Relaxed structures from a DFT study of these cases:
- a 2-atom Mn cluster on bare C54-TiSi2(001)
- a single Mn adatom on bare C54-TiSi2(001)
- a 3-atom Mn cluster on bare C54-TiSi2(001)
- a 4-atom Mn cluster on bare C54-TiSi2(001)
- a 5-atom Mn cluster on bare C54-TiSi2(001)
- a 6-atom Mn cluster on bare C54-TiSi2(001)

They can include metastable forms and reference structures, such as a clean host or a free molecule. Learned potentials proposed many of the starting structures, and made any amorphous part.

A slab (MnSi64Ti32, net moment 2.2 μB), relaxed in r2SCAN+rVV10 with the first 48 atoms held:
97
Lattice="12.5473 0 0 -1.763 12.492 0 0 0 25" pbc="T T F"
Si 4.962 0.254 2
Ti 2.242 0.781 2
Si 12.07 1.307 2
Si 9.447 1.816 2
Ti 6.727 2.342 2
Si 4.008 2.869 2
Si 1.384 3.377 2
Ti 11.212 3.904 2
Si 8.493 4.43 2
Si 5.869 4.938 2
Ti 3.15 5.465 2
Si 0.43 5.992 2
Si 10.354 6.5 2
Ti 7.634 7.027 2
Si 4.915 7.553 2
Si 2.292 8.062 2
Ti -0.428 8.588 2
Si 9.4 9.115 2
Si 6.776 9.623 2
Ti 4.057 10.15 2
Si 1.338 10.676 2
Si -1.286 11.184 2
Ti 8.542 11.711 2
Si 5.822 12.238 2
Ti 0 0 4.127
Si 9.828 0.527 4.127
Si 7.204 1.035 4.127
Ti 4.485 1.562 4.127
Si 1.765 2.088 4.127
Si 11.689 2.596 4.127
Ti 8.97 3.123 4.127
Si 6.25 3.65 4.127
Si 3.627 4.158 4.127
Ti 0.907 4.684 4.127
Si 10.735 5.211 4.127
Si 8.111 5.719 4.127
Ti 5.392 6.246 4.127
Si 2.673 6.773 4.127
Si 0.049 7.281 4.127
Ti 9.877 7.807 4.127
Si 7.158 8.334 4.127
Si 4.534 8.842 4.127
Ti 1.814 9.369 4.127
Si -0.905 9.896 4.127
Si 9.019 10.404 4.127
Ti 6.299 10.93 4.127
Si 3.58 11.457 4.127
Si 0.956 11.965 4.127
Ti 6.263 0.002 6.24
Ti 2.706 3.122 6.24
Si 3.533 0.576 6.29
Si 0.912 1.062 6.257
Si 8.057 2.059 6.256
Si 5.436 2.547 6.29
Si -0.031 3.689 6.269
Si 9.87 4.2 6.266
Ti 7.176 4.679 6.333
Si 4.49 5.163 6.256
Si 1.852 5.659 6.28
Ti -0.882 6.244 6.272
Si 8.931 6.825 6.298
Si 6.3 7.298 6.266
Si 0.903 8.319 6.267
Si 10.827 8.79 6.298
Ti 8.087 9.37 6.274
Si 5.354 9.957 6.281
Si 2.717 10.452 6.257
Ti 0.032 10.935 6.332
Si 9.885 11.414 6.268
Si 7.238 11.926 6.27
Ti 10.758 1.563 6.351
Ti 3.603 7.808 6.353
Si 11.302 0.043 8.395
Ti 8.605 0.751 8.385
Ti 0.365 2.373 8.384
Si 10.212 3.088 8.396
Si 7.695 3.17 8.38
Ti 5.009 3.834 8.395
Si -0.318 4.966 8.407
Ti 9.384 5.536 8.383
Si 6.664 6.195 8.41
Si 4.173 6.261 8.384
Ti 1.52 7.007 8.367
Ti 5.686 8.61 8.366
Si 0.531 9.421 8.415
Si 3.026 9.352 8.384
Ti 10.372 10.089 8.395
Si 7.527 10.645 8.406
Ti 2.199 11.781 8.397
Si -0.488 12.441 8.379
Si 5.886 1.169 8.467
Si 3.082 1.953 8.466
Si 2.271 4.315 8.454
Si 8.341 8.206 8.547
Si 4.937 11.299 8.454
Si 11.423 7.376 8.55
Mn 9.927 7.939 10.335

A slab (MnSi64Ti32, net moment 2.2 μB), relaxed in r2SCAN+rVV10 with the first 48 atoms held:
97
Lattice="12.5473 0 0 -1.763 12.492 0 0 0 25" pbc="T T F"
Si 4.962 0.254 2
Ti 2.242 0.781 2
Si 12.07 1.307 2
Si 9.447 1.816 2
Ti 6.727 2.342 2
Si 4.008 2.869 2
Si 1.384 3.377 2
Ti 11.212 3.904 2
Si 8.493 4.43 2
Si 5.869 4.938 2
Ti 3.15 5.465 2
Si 0.43 5.992 2
Si 10.354 6.5 2
Ti 7.634 7.027 2
Si 4.915 7.553 2
Si 2.292 8.062 2
Ti -0.428 8.588 2
Si 9.4 9.115 2
Si 6.776 9.623 2
Ti 4.057 10.15 2
Si 1.338 10.676 2
Si -1.286 11.184 2
Ti 8.542 11.711 2
Si 5.822 12.238 2
Ti 0 0 4.127
Si 9.828 0.527 4.127
Si 7.204 1.035 4.127
Ti 4.485 1.562 4.127
Si 1.765 2.088 4.127
Si 11.689 2.596 4.127
Ti 8.97 3.123 4.127
Si 6.25 3.65 4.127
Si 3.627 4.158 4.127
Ti 0.907 4.684 4.127
Si 10.735 5.211 4.127
Si 8.111 5.719 4.127
Ti 5.392 6.246 4.127
Si 2.673 6.773 4.127
Si 0.049 7.281 4.127
Ti 9.877 7.807 4.127
Si 7.158 8.334 4.127
Si 4.534 8.842 4.127
Ti 1.814 9.369 4.127
Si -0.905 9.896 4.127
Si 9.019 10.404 4.127
Ti 6.299 10.93 4.127
Si 3.58 11.457 4.127
Si 0.956 11.965 4.127
Ti 2.683 3.118 6.244
Ti -0.874 6.252 6.237
Ti 8.09 9.371 6.241
Si 3.524 0.583 6.283
Si 0.888 1.076 6.257
Ti 10.752 1.573 6.342
Si 8.03 2.09 6.299
Si 5.45 2.546 6.29
Si -0.035 3.704 6.292
Si 9.885 4.206 6.257
Ti 7.186 4.69 6.33
Si 4.487 5.163 6.262
Si 1.862 5.663 6.284
Si 8.934 6.823 6.286
Si 6.314 7.301 6.257
Ti 3.61 7.798 6.347
Si 0.913 8.288 6.255
Si 10.825 8.79 6.289
Si 5.358 9.929 6.278
Si 2.719 10.428 6.258
Ti 0.025 10.923 6.347
Si 9.871 11.433 6.261
Si 7.233 11.935 6.294
Ti 4.506 12.49 6.282
Si 11.264 0.044 8.386
Ti 8.558 0.744 8.417
Ti 0.387 2.397 8.392
Si 10.292 3.132 8.389
Ti 5.061 3.863 8.4
Ti 9.386 5.551 8.4
Si 6.677 6.169 8.371
Si 4.148 6.279 8.386
Ti 1.453 6.96 8.386
Si 8.519 8.182 8.444
Ti 5.776 8.609 8.39
Si 3.063 9.321 8.39
Si 0.54 9.368 8.387
Ti 10.413 10.107 8.386
Si 5.013 11.186 8.422
Ti 2.104 11.716 8.364
Si -0.536 12.458 8.378
Si 5.646 1.169 8.469
Si 3.125 1.944 8.486
Si 7.785 3.321 8.463
Si 2.316 4.311 8.458
Si -0.463 5.076 8.46
Si 11.276 7.447 8.455
Si 7.662 10.553 8.466
Mn 6.895 2.032 10.32

A slab (MnSi64Ti32, net moment 0.3 μB), relaxed in r2SCAN+rVV10 with the first 48 atoms held:
97
Lattice="12.5473 0 0 -1.763 12.492 0 0 0 25" pbc="T T F"
Si 4.962 0.254 2
Ti 2.242 0.781 2
Si 12.07 1.307 2
Si 9.447 1.816 2
Ti 6.727 2.342 2
Si 4.008 2.869 2
Si 1.384 3.377 2
Ti 11.212 3.904 2
Si 8.493 4.43 2
Si 5.869 4.938 2
Ti 3.15 5.465 2
Si 0.43 5.992 2
Si 10.354 6.5 2
Ti 7.634 7.027 2
Si 4.915 7.553 2
Si 2.292 8.062 2
Ti -0.428 8.588 2
Si 9.4 9.115 2
Si 6.776 9.623 2
Ti 4.057 10.15 2
Si 1.338 10.676 2
Si -1.286 11.184 2
Ti 8.542 11.711 2
Si 5.822 12.238 2
Ti 0 0 4.127
Si 9.828 0.527 4.127
Si 7.204 1.035 4.127
Ti 4.485 1.562 4.127
Si 1.765 2.088 4.127
Si 11.689 2.596 4.127
Ti 8.97 3.123 4.127
Si 6.25 3.65 4.127
Si 3.627 4.158 4.127
Ti 0.907 4.684 4.127
Si 10.735 5.211 4.127
Si 8.111 5.719 4.127
Ti 5.392 6.246 4.127
Si 2.673 6.773 4.127
Si 0.049 7.281 4.127
Ti 9.877 7.807 4.127
Si 7.158 8.334 4.127
Si 4.534 8.842 4.127
Ti 1.814 9.369 4.127
Si -0.905 9.896 4.127
Si 9.019 10.404 4.127
Ti 6.299 10.93 4.127
Si 3.58 11.457 4.127
Si 0.956 11.965 4.127
Ti 2.693 3.136 6.239
Ti 7.151 4.722 6.229
Ti 11.662 6.254 6.243
Ti 3.597 7.795 6.231
Ti 8.111 9.35 6.219
Si 9.872 11.412 6.242
Si 3.562 0.566 6.326
Ti 10.718 1.576 6.323
Si 5.438 2.643 6.253
Si -0.083 3.698 6.277
Si 9.852 4.245 6.256
Si 4.417 5.265 6.25
Si 1.839 5.66 6.297
Si 8.924 6.804 6.271
Si 6.356 7.252 6.272
Si 0.907 8.277 6.264
Si 10.843 8.796 6.257
Si 5.408 9.852 6.253
Si 2.794 10.345 6.324
Ti 0.059 10.905 6.346
Si 7.235 11.906 6.342
Ti 6.286 0.019 6.43
Si 0.936 1.051 6.351
Si 8.001 2.163 6.365
Si 5.043 1.541 8.346
Ti 8.717 0.832 8.427
Ti 0.038 2.317 8.428
Si 10.023 3.13 8.384
Ti 4.775 4.021 8.363
Si -0.504 4.965 8.397
Ti 9.354 5.579 8.434
Si 6.642 5.918 8.416
Si 4.15 6.62 8.424
Ti 1.412 6.915 8.39
Si 11.242 7.548 8.402
Si 8.649 8.167 8.381
Ti 5.979 8.532 8.413
Si 0.625 9.398 8.385
Ti 10.465 10.11 8.351
Si 4.903 10.781 8.438
Ti 2.232 11.649 8.443
Si 9.483 12.457 8.398
Mn 2.656 1.795 8.486
Si 7.468 3.534 8.496
Si 1.961 4.241 8.454
Si 3.2 8.953 8.486
Si 7.747 10.536 8.467
Si -0.578 12.353 8.553
Si 6.437 0.208 9.587

A slab (MnSi64Ti32, net moment 1.9 μB), relaxed in RPBE with the first 48 atoms held:
97
Lattice="12.5473 0 0 -1.763 12.492 0 0 0 25" pbc="T T F"
Si 4.962 0.254 2
Ti 2.242 0.781 2
Si 12.07 1.307 2
Si 9.447 1.816 2
Ti 6.727 2.342 2
Si 4.008 2.869 2
Si 1.384 3.377 2
Ti 11.212 3.904 2
Si 8.493 4.43 2
Si 5.869 4.938 2
Ti 3.15 5.465 2
Si 0.43 5.992 2
Si 10.354 6.5 2
Ti 7.634 7.027 2
Si 4.915 7.553 2
Si 2.292 8.062 2
Ti -0.428 8.588 2
Si 9.4 9.115 2
Si 6.776 9.623 2
Ti 4.057 10.15 2
Si 1.338 10.676 2
Si -1.286 11.184 2
Ti 8.542 11.711 2
Si 5.822 12.238 2
Ti 0 0 4.127
Si 9.828 0.527 4.127
Si 7.204 1.035 4.127
Ti 4.485 1.562 4.127
Si 1.765 2.088 4.127
Si 11.689 2.596 4.127
Ti 8.97 3.123 4.127
Si 6.25 3.65 4.127
Si 3.627 4.158 4.127
Ti 0.907 4.684 4.127
Si 10.735 5.211 4.127
Si 8.111 5.719 4.127
Ti 5.392 6.246 4.127
Si 2.673 6.773 4.127
Si 0.049 7.281 4.127
Ti 9.877 7.807 4.127
Si 7.158 8.334 4.127
Si 4.534 8.842 4.127
Ti 1.814 9.369 4.127
Si -0.905 9.896 4.127
Si 9.019 10.404 4.127
Ti 6.299 10.93 4.127
Si 3.58 11.457 4.127
Si 0.956 11.965 4.127
Ti 6.269 0.002 6.282
Si 3.535 0.567 6.327
Si 0.919 1.049 6.304
Si 8.05 2.072 6.303
Si 5.435 2.555 6.326
Ti 2.702 3.12 6.282
Si -0.033 3.683 6.317
Si 9.879 4.192 6.312
Ti 7.174 4.68 6.348
Si 4.476 5.177 6.297
Si 1.856 5.669 6.32
Ti -0.879 6.244 6.304
Si 8.935 6.815 6.336
Si 6.312 7.289 6.307
Si 0.895 8.328 6.309
Si 10.818 8.802 6.336
Ti 8.084 9.369 6.307
Si 5.351 9.946 6.321
Si 2.731 10.438 6.298
Ti 0.035 10.934 6.349
Si 9.874 11.421 6.312
Si 7.24 11.931 6.317
Ti 10.758 1.562 6.365
Ti 3.604 7.807 6.366
Si 11.28 0.079 8.462
Ti 8.586 0.758 8.47
Si 5.849 1.2 8.521
Si 3.121 1.923 8.521
Ti 0.385 2.365 8.471
Si 10.236 3.047 8.464
Si 7.702 3.231 8.454
Ti 5.012 3.853 8.477
Si 2.271 4.33 8.517
Si -0.358 4.972 8.488
Ti 9.393 5.535 8.491
Si 6.67 6.141 8.48
Si 4.155 6.309 8.45
Ti 1.49 7.006 8.456
Ti 5.715 8.608 8.456
Si 3.045 9.304 8.45
Si 0.524 9.472 8.487
Ti 10.361 10.082 8.5
Si 7.572 10.638 8.493
Si 4.937 11.282 8.515
Ti 2.198 11.763 8.479
Si -0.493 12.384 8.453
Si 11.384 7.433 8.561
Si 8.372 8.16 8.566
Mn 9.915 7.929 10.319

A slab (MnSi64Ti32, net moment 1.7 μB), relaxed in PBEsol with the first 48 atoms held:
97
Lattice="12.5473 0 0 -1.763 12.492 0 0 0 25" pbc="T T F"
Si 4.962 0.254 2
Ti 2.242 0.781 2
Si 12.07 1.307 2
Si 9.447 1.816 2
Ti 6.727 2.342 2
Si 4.008 2.869 2
Si 1.384 3.377 2
Ti 11.212 3.904 2
Si 8.493 4.43 2
Si 5.869 4.938 2
Ti 3.15 5.465 2
Si 0.43 5.992 2
Si 10.354 6.5 2
Ti 7.634 7.027 2
Si 4.915 7.553 2
Si 2.292 8.062 2
Ti -0.428 8.588 2
Si 9.4 9.115 2
Si 6.776 9.623 2
Ti 4.057 10.15 2
Si 1.338 10.676 2
Si -1.286 11.184 2
Ti 8.542 11.711 2
Si 5.822 12.238 2
Ti 0 0 4.127
Si 9.828 0.527 4.127
Si 7.204 1.035 4.127
Ti 4.485 1.562 4.127
Si 1.765 2.088 4.127
Si 11.689 2.596 4.127
Ti 8.97 3.123 4.127
Si 6.25 3.65 4.127
Si 3.627 4.158 4.127
Ti 0.907 4.684 4.127
Si 10.735 5.211 4.127
Si 8.111 5.719 4.127
Ti 5.392 6.246 4.127
Si 2.673 6.773 4.127
Si 0.049 7.281 4.127
Ti 9.877 7.807 4.127
Si 7.158 8.334 4.127
Si 4.534 8.842 4.127
Ti 1.814 9.369 4.127
Si -0.905 9.896 4.127
Si 9.019 10.404 4.127
Ti 6.299 10.93 4.127
Si 3.58 11.457 4.127
Si 0.956 11.965 4.127
Ti 6.27 0.002 6.249
Ti 2.701 3.12 6.246
Si 3.544 0.562 6.281
Si 0.905 1.052 6.258
Ti 10.758 1.562 6.335
Si 8.063 2.069 6.258
Si 5.427 2.56 6.28
Si -0.024 3.678 6.273
Si 9.86 4.201 6.266
Ti 7.17 4.681 6.314
Si 4.486 5.173 6.251
Si 1.847 5.675 6.277
Ti -0.878 6.239 6.26
Si 8.943 6.816 6.29
Si 6.298 7.295 6.259
Ti 3.604 7.807 6.329
Si 0.912 8.322 6.262
Si 10.812 8.803 6.282
Ti 8.081 9.372 6.266
Si 5.362 9.939 6.278
Si 2.722 10.441 6.252
Ti 0.041 10.933 6.318
Si 9.894 11.412 6.267
Si 7.231 11.933 6.276
Si 11.258 0.062 8.381
Ti 8.573 0.762 8.381
Si 5.825 1.232 8.423
Si 3.143 1.893 8.423
Ti 0.397 2.361 8.383
Si 10.251 3.066 8.377
Si 7.705 3.232 8.37
Ti 4.996 3.862 8.388
Si 2.252 4.349 8.425
Si -0.349 4.962 8.406
Ti 9.414 5.547 8.403
Si 6.661 6.141 8.386
Si 4.136 6.311 8.366
Ti 1.472 7.011 8.374
Si 11.376 7.438 8.446
Ti 5.735 8.603 8.374
Si 3.064 9.304 8.366
Si 0.528 9.467 8.399
Ti 10.338 10.057 8.417
Si 7.587 10.647 8.419
Si 4.965 11.256 8.421
Ti 2.217 11.754 8.388
Si -0.498 12.39 8.369
Si 8.38 8.129 8.454
Mn 9.956 8.085 10.099

A slab (Mn2Si64Ti32, net moment 5.9 μB), relaxed in r2SCAN+rVV10 with the first 48 atoms held:
98
Lattice="12.5473 0 0 -1.763 12.492 0 0 0 25" pbc="T T F"
Si 4.962 0.254 2
Ti 2.242 0.781 2
Si 12.07 1.307 2
Si 9.447 1.816 2
Ti 6.727 2.342 2
Si 4.008 2.869 2
Si 1.384 3.377 2
Ti 11.212 3.904 2
Si 8.493 4.43 2
Si 5.869 4.938 2
Ti 3.15 5.465 2
Si 0.43 5.992 2
Si 10.354 6.5 2
Ti 7.634 7.027 2
Si 4.915 7.553 2
Si 2.292 8.062 2
Ti -0.428 8.588 2
Si 9.4 9.115 2
Si 6.776 9.623 2
Ti 4.057 10.15 2
Si 1.338 10.676 2
Si -1.286 11.184 2
Ti 8.542 11.711 2
Si 5.822 12.238 2
Ti 0 0 4.127
Si 9.828 0.527 4.127
Si 7.204 1.035 4.127
Ti 4.485 1.562 4.127
Si 1.765 2.088 4.127
Si 11.689 2.596 4.127
Ti 8.97 3.123 4.127
Si 6.25 3.65 4.127
Si 3.627 4.158 4.127
Ti 0.907 4.684 4.127
Si 10.735 5.211 4.127
Si 8.111 5.719 4.127
Ti 5.392 6.246 4.127
Si 2.673 6.773 4.127
Si 0.049 7.281 4.127
Ti 9.877 7.807 4.127
Si 7.158 8.334 4.127
Si 4.534 8.842 4.127
Ti 1.814 9.369 4.127
Si -0.905 9.896 4.127
Si 9.019 10.404 4.127
Ti 6.299 10.93 4.127
Si 3.58 11.457 4.127
Si 0.956 11.965 4.127
Ti 2.711 3.126 6.246
Ti 8.088 9.366 6.24
Ti 4.5 12.482 6.234
Si 3.527 0.58 6.284
Si 0.913 1.093 6.263
Ti 10.76 1.557 6.275
Si 8.05 2.042 6.269
Si 5.438 2.55 6.301
Si -0.055 3.695 6.307
Si 9.911 4.12 6.311
Ti 7.192 4.668 6.35
Si 4.496 5.181 6.268
Si 1.866 5.673 6.285
Ti 11.663 6.25 6.296
Si 8.927 6.805 6.285
Si 6.336 7.268 6.3
Ti 3.604 7.815 6.312
Si 0.899 8.318 6.259
Si 10.808 8.826 6.283
Si 5.355 9.932 6.288
Si 2.718 10.438 6.255
Ti 0.012 10.95 6.336
Si 9.847 11.472 6.279
Si 7.247 11.92 6.288
Si 11.219 0.202 8.404
Ti 8.492 0.654 8.421
Si 5.808 1.179 8.444
Si 3.134 1.906 8.444
Ti 0.386 2.407 8.425
Si 7.596 3.102 8.443
Ti 5.015 3.881 8.432
Si 2.278 4.358 8.436
Ti 9.461 5.507 8.4
Si 4.142 6.353 8.362
Ti 1.5 7.024 8.378
Si 11.203 7.622 8.418
Ti 5.772 8.617 8.389
Si 3.095 9.322 8.377
Si 0.56 9.444 8.385
Ti 10.403 10.178 8.396
Si 7.691 10.556 8.442
Si 4.841 11.25 8.439
Ti 2.153 11.751 8.384
Si -0.53 12.454 8.38
Si 10.192 2.684 8.492
Si -0.295 5.072 8.525
Si 6.641 6.105 8.523
Si 8.511 8.188 8.483
Mn 10.708 4.245 10.26
Mn 7.776 4.716 10.251

A slab (Mn2Si64Ti32, net moment 4.4 μB), relaxed in r2SCAN+rVV10 with the first 48 atoms held:
98
Lattice="12.5473 0 0 -1.763 12.492 0 0 0 25" pbc="T T F"
Si 4.962 0.254 2
Ti 2.242 0.781 2
Si 12.07 1.307 2
Si 9.447 1.816 2
Ti 6.727 2.342 2
Si 4.008 2.869 2
Si 1.384 3.377 2
Ti 11.212 3.904 2
Si 8.493 4.43 2
Si 5.869 4.938 2
Ti 3.15 5.465 2
Si 0.43 5.992 2
Si 10.354 6.5 2
Ti 7.634 7.027 2
Si 4.915 7.553 2
Si 2.292 8.062 2
Ti -0.428 8.588 2
Si 9.4 9.115 2
Si 6.776 9.623 2
Ti 4.057 10.15 2
Si 1.338 10.676 2
Si -1.286 11.184 2
Ti 8.542 11.711 2
Si 5.822 12.238 2
Ti 0 0 4.127
Si 9.828 0.527 4.127
Si 7.204 1.035 4.127
Ti 4.485 1.562 4.127
Si 1.765 2.088 4.127
Si 11.689 2.596 4.127
Ti 8.97 3.123 4.127
Si 6.25 3.65 4.127
Si 3.627 4.158 4.127
Ti 0.907 4.684 4.127
Si 10.735 5.211 4.127
Si 8.111 5.719 4.127
Ti 5.392 6.246 4.127
Si 2.673 6.773 4.127
Si 0.049 7.281 4.127
Ti 9.877 7.807 4.127
Si 7.158 8.334 4.127
Si 4.534 8.842 4.127
Ti 1.814 9.369 4.127
Si -0.905 9.896 4.127
Si 9.019 10.404 4.127
Ti 6.299 10.93 4.127
Si 3.58 11.457 4.127
Si 0.956 11.965 4.127
Ti 6.288 0.005 6.237
Si 8.073 2.034 6.249
Ti 8.069 9.365 6.238
Si 3.543 0.569 6.275
Si 0.925 1.042 6.277
Ti 10.768 1.54 6.327
Si 5.432 2.542 6.284
Ti 2.691 3.132 6.281
Si -0.028 3.694 6.315
Si 9.885 4.154 6.258
Ti 7.182 4.675 6.342
Si 4.479 5.2 6.266
Si 1.858 5.68 6.281
Ti 11.653 6.245 6.278
Si 8.913 6.829 6.276
Si 6.284 7.324 6.252
Ti 3.606 7.824 6.331
Si 0.871 8.355 6.29
Si 10.833 8.799 6.301
Si 5.349 9.948 6.284
Si 2.734 10.458 6.251
Ti 0.027 10.934 6.319
Si 9.873 11.407 6.262
Si 7.261 11.911 6.279
Ti 9.237 5.45 8.349
Si 11.32 0.051 8.376
Ti 8.618 0.707 8.393
Si 5.894 1.214 8.448
Si 3.239 1.861 8.412
Ti 0.414 2.36 8.393
Si 10.225 3.023 8.396
Si 7.723 3.114 8.38
Ti 5.082 3.886 8.376
Si 6.617 6.231 8.379
Si 4.118 6.297 8.408
Ti 1.448 7.029 8.377
Ti 5.775 8.65 8.386
Si 3.103 9.363 8.369
Ti 10.411 10.103 8.421
Si 7.682 10.561 8.439
Si 4.95 11.301 8.44
Ti 2.252 11.792 8.409
Si -0.462 12.371 8.398
Si -0.613 4.952 8.486
Si 10.986 7.425 8.463
Si 8.494 8.165 8.461
Si 0.593 9.642 8.504
Si 2.404 4.265 8.577
Mn -0.025 8.003 10.232
Mn 0.985 5.339 10.263

A slab (Mn2Si64Ti32, net moment 2.3 μB), relaxed in r2SCAN+rVV10 with the first 48 atoms held:
98
Lattice="12.5473 0 0 -1.763 12.492 0 0 0 25" pbc="T T F"
Si 4.962 0.254 2
Ti 2.242 0.781 2
Si 12.07 1.307 2
Si 9.447 1.816 2
Ti 6.727 2.342 2
Si 4.008 2.869 2
Si 1.384 3.377 2
Ti 11.212 3.904 2
Si 8.493 4.43 2
Si 5.869 4.938 2
Ti 3.15 5.465 2
Si 0.43 5.992 2
Si 10.354 6.5 2
Ti 7.634 7.027 2
Si 4.915 7.553 2
Si 2.292 8.062 2
Ti -0.428 8.588 2
Si 9.4 9.115 2
Si 6.776 9.623 2
Ti 4.057 10.15 2
Si 1.338 10.676 2
Si -1.286 11.184 2
Ti 8.542 11.711 2
Si 5.822 12.238 2
Ti 0 0 4.127
Si 9.828 0.527 4.127
Si 7.204 1.035 4.127
Ti 4.485 1.562 4.127
Si 1.765 2.088 4.127
Si 11.689 2.596 4.127
Ti 8.97 3.123 4.127
Si 6.25 3.65 4.127
Si 3.627 4.158 4.127
Ti 0.907 4.684 4.127
Si 10.735 5.211 4.127
Si 8.111 5.719 4.127
Ti 5.392 6.246 4.127
Si 2.673 6.773 4.127
Si 0.049 7.281 4.127
Ti 9.877 7.807 4.127
Si 7.158 8.334 4.127
Si 4.534 8.842 4.127
Ti 1.814 9.369 4.127
Si -0.905 9.896 4.127
Si 9.019 10.404 4.127
Ti 6.299 10.93 4.127
Si 3.58 11.457 4.127
Si 0.956 11.965 4.127
Si 3.549 0.542 6.247
Si 0.025 3.566 6.22
Si 6.307 7.315 6.242
Ti 8.083 9.372 6.22
Si 2.735 10.422 6.246
Ti 0.009 10.94 6.221
Si 0.949 0.991 6.31
Ti 10.772 1.561 6.334
Si 8.058 2.036 6.277
Si 5.414 2.577 6.275
Si 9.841 4.165 6.273
Ti 7.186 4.674 6.338
Si 4.443 5.229 6.308
Si 1.877 5.771 6.268
Si 8.953 6.811 6.3
Ti 3.576 7.836 6.297
Si 0.842 8.385 6.278
Si 10.818 8.834 6.283
Si 5.372 9.898 6.255
Si 9.831 11.467 6.27
Si 7.265 11.929 6.27
Ti 4.52 12.476 6.261
Ti 2.689 3.163 6.396
Ti -0.859 6.21 6.354
Mn 11.289 4.042 8.062
Si 1.029 4.751 8.291
Si 6.553 6.189 8.346
Si 11.185 0.143 8.442
Ti 8.406 0.609 8.423
Si 5.804 1.361 8.37
Si 3.205 1.598 8.414
Si 7.734 3.094 8.429
Ti 5.078 3.916 8.415
Ti 9.197 5.406 8.422
Si 4.04 6.366 8.437
Ti 1.464 7.248 8.422
Si 8.446 8.185 8.441
Ti 5.801 8.605 8.394
Si 3.14 9.304 8.352
Si 0.501 9.749 8.418
Ti 10.331 10.16 8.407
Si 7.648 10.596 8.392
Si 4.958 11.072 8.35
Ti 2.336 11.741 8.378
Si -0.342 12.102 8.449
Ti 0.447 2.217 8.47
Si 10.93 7.629 8.458
Si 10.189 2.301 8.949
Si 2.723 3.603 9.392
Mn -0.745 5.747 9.621

A slab (Mn2Si64Ti32, net moment 5.2 μB), relaxed in RPBE with the first 48 atoms held:
98
Lattice="12.5473 0 0 -1.763 12.492 0 0 0 25" pbc="T T F"
Si 4.962 0.254 2
Ti 2.242 0.781 2
Si 12.07 1.307 2
Si 9.447 1.816 2
Ti 6.727 2.342 2
Si 4.008 2.869 2
Si 1.384 3.377 2
Ti 11.212 3.904 2
Si 8.493 4.43 2
Si 5.869 4.938 2
Ti 3.15 5.465 2
Si 0.43 5.992 2
Si 10.354 6.5 2
Ti 7.634 7.027 2
Si 4.915 7.553 2
Si 2.292 8.062 2
Ti -0.428 8.588 2
Si 9.4 9.115 2
Si 6.776 9.623 2
Ti 4.057 10.15 2
Si 1.338 10.676 2
Si -1.286 11.184 2
Ti 8.542 11.711 2
Si 5.822 12.238 2
Ti 0 0 4.127
Si 9.828 0.527 4.127
Si 7.204 1.035 4.127
Ti 4.485 1.562 4.127
Si 1.765 2.088 4.127
Si 11.689 2.596 4.127
Ti 8.97 3.123 4.127
Si 6.25 3.65 4.127
Si 3.627 4.158 4.127
Ti 0.907 4.684 4.127
Si 10.735 5.211 4.127
Si 8.111 5.719 4.127
Ti 5.392 6.246 4.127
Si 2.673 6.773 4.127
Si 0.049 7.281 4.127
Ti 9.877 7.807 4.127
Si 7.158 8.334 4.127
Si 4.534 8.842 4.127
Ti 1.814 9.369 4.127
Si -0.905 9.896 4.127
Si 9.019 10.404 4.127
Ti 6.299 10.93 4.127
Si 3.58 11.457 4.127
Si 0.956 11.965 4.127
Ti 6.284 0.006 6.278
Si 3.541 0.564 6.319
Si 0.932 1.032 6.321
Ti 10.766 1.544 6.339
Si 8.061 2.048 6.292
Si 5.432 2.553 6.322
Ti 2.69 3.134 6.321
Si 9.895 4.151 6.3
Si 4.474 5.204 6.307
Si 1.856 5.684 6.31
Ti 11.657 6.243 6.32
Si 8.917 6.817 6.318
Si 6.295 7.311 6.293
Si 0.868 8.358 6.317
Si 10.827 8.808 6.345
Ti 8.072 9.365 6.28
Si 5.35 9.939 6.322
Si 2.741 10.443 6.298
Ti 0.027 10.929 6.342
Si 9.863 11.425 6.307
Si 7.255 11.923 6.318
Si -0.024 3.682 6.352
Ti 7.185 4.677 6.36
Ti 3.604 7.821 6.357
Si 7.721 3.165 8.447
Ti 9.271 5.447 8.443
Si 6.635 6.19 8.443
Ti 1.409 7.022 8.438
Si 3.086 9.312 8.447
Si 11.301 0.112 8.45
Ti 8.601 0.723 8.477
Si 5.879 1.237 8.505
Si 3.221 1.864 8.492
Ti 0.425 2.351 8.483
Si 10.251 2.985 8.463
Ti 5.061 3.89 8.463
Si 4.108 6.326 8.476
Si 11.04 7.445 8.541
Si 8.507 8.138 8.52
Ti 5.79 8.641 8.466
Ti 10.381 10.113 8.5
Si 7.667 10.588 8.498
Si 4.961 11.272 8.498
Ti 2.258 11.783 8.489
Si -0.455 12.326 8.471
Si 2.366 4.287 8.643
Si -0.562 4.949 8.552
Si 0.551 9.664 8.584
Mn 0.988 5.385 10.307
Mn 0.01 8.005 10.28
